Computed values

At the optB86b-vdW level, BiSb [No. 160] shows an average volume per atom of 33.3 Å³/atom.